First-principles data

Calculations on gaseous Mo(NtBu)2Cl⁺ (singlet, cation of: bis(tert-butylimido)chloromolybdenum) with ωB97X-D3(BJ) yield a Hirshfeld charge on the Mo atom of 0.95 e, a Hirshfeld charge on each tert-butylimido ligand of 0.08 e and a Hirshfeld charge on the Cl atom of -0.12 e.
With ωB97X-D3(BJ), we obtain for gaseous Mo(allyl)3⁺ (singlet, cation of: tris(allyl)molybdenum) (remark: a ground state's spin is unsure) a Hirshfeld charge on the Mo atom of 0.64 e, a least positive Hirshfeld charge on one allyl ligand of 0.06 e and a most positive Hirshfeld charge on one allyl ligand of 0.17 e.